DFT results

[r²SCAN+SOC] klockmannite copper monoselenide in P63/mmc, electron carriers (remark: The undoped crystal's own electrons and holes change the coefficient by 10 μV/K or more up to 10²¹ per cm³ at 300 K, up to 10²¹ at 600 K and up to 10²¹ at 900 K, and the second set's often at heavier doping and lower temperature too. Those values, of which some even have their sign reversed, hang on the overlap, and on giving electrons and holes the same relaxation time. r2SCAN can close a real gap): Seebeck coefficient S at T = 900 K and doping concentration 1e+18 cm⁻³ = 25 μV/K, Seebeck coefficient S at T = 900 K and doping concentration 1e+19 cm⁻³ = 25 μV/K, Seebeck coefficient S at T = 900 K and doping concentration 1e+20 cm⁻³ = 25 μV/K, Seebeck coefficient S at T = 900 K and doping concentration 1e+21 cm⁻³ = 29 μV/K
[r²SCAN+U] BaCr2(P2O7)2 in P-1: mean force-constant self-term for Ba = 85 N/m, mean force-constant self-term for Cr = 384 N/m, mean force-constant self-term for P = 1016 N/m, mean force-constant self-term for O = 374 N/m
[DFT-r2SCAN] L12-ordered Mn3Ir, at 600 K (remark: These force constants put the top of the spectrum at 283 cm⁻¹, where frozen waves give 303, so the fit is doubtful): frequency below which phonons contribute 50% of κL = 94 1/cm, frequency below which phonons contribute 90% of κL = 213 1/cm
[r²SCAN+rVV10] alpha-lanthanum(III) sulfide: square root of the a-axis mean-square displacement of La at 298 K = 0.085 Å, b-axis RMS displacement of La at 298 K = 0.075 Å, u_rms of La along c at 298 K = 0.083 Å, square root of the a-axis mean-square displacement of S at 298 K = 0.091 Å, b-axis RMS displacement of S at 298 K = 0.088 Å, u_rms of S along c at 298 K = 0.089 Å
[r²SCAN+rVV10] BaSrMgS3 in Pnma: maximum phonon frequency = 404 1/cm, ωLO,max at Γ = 404 1/cm, first moment of the normalized phonon density of states = 184 1/cm, Debye characteristic temperature from the first moment of the phonon spectrum = 353 K, width of the widest forbidden frequency range between phonon bands = 19 1/cm, zero-point energy = 34.2 meV per atom
[DFT-r2SCAN] Mn3Pd5 in Cmmm: thermal pressure slope ∂Pth/∂T along a at room temperature = 5.4 MPa/K, b-axis thermal pressure coefficient at room temperature = 6.0 MPa/K, thermal pressure coefficient along the c axis at room temperature = 5.7 MPa/K
[DFT-r2SCAN] Ca3IrN3 in Cmcm, at 300 K: heat-carrier mean free path (median) = 38 nm, median heat-carrier speed = 2.9 km/s, median lifetime of heat-carrying phonons = 11 ps
[r²SCAN+SOC] Ca3LaP2N in Immm, p-type conduction (remark: The undoped crystal's own electrons and holes change the coefficient by 10 μV/K or more up to 10¹⁸ per cm³ at 900 K, and the second set's often at heavier doping and lower temperature too. Those values hang on the gap, and on giving electrons and holes the same relaxation time. r2SCAN usually makes a gap too narrow. HSE06 gives these bands a gap of 1.41 eV): Seebeck coefficient S at T = 600 K and doping concentration 1e+18 cm⁻³ = 645 μV/K, Seebeck coefficient S at T = 600 K and doping concentration 1e+19 cm⁻³ = 448 μV/K, Seebeck coefficient S at T = 600 K and doping concentration 1e+20 cm⁻³ = 253 μV/K, Seebeck coefficient S at T = 600 K and doping concentration 1e+21 cm⁻³ = 85 μV/K
[PBEsol+SOC] LiCaPb in P-6m2: critical temperature Tc (Coulomb pseudopotential μ* = 0.10) = 0.00 K, critical temperature Tc (Coulomb pseudopotential μ* = 0.16) = 0.00 K
[r²SCAN+U] ZnNiF6 in R-3: frequency of the strongest IR mode = 624 1/cm, highest infrared intensity among the vibrational modes = 967 km/mol, summed IR intensity ΣI_IR = 1992 km/mol, frequency of the highest polar LO mode = 685 1/cm
[r²SCAN and PBEsol] GdPS in Pnma: high-frequency dielectric constant = 12.9, ε0 − ε∞ = 7.07, refractive index n = 3.59, refractive index anisotropy (Δn) = 0.335, R (below Eg) = 0.319, clamped-ion polarisability = 11.8 Å³ per formula unit
[r²SCAN+U and HSE06] NiRuF6 in R-3: total (electronic + ionic) dielectric constant = 5.2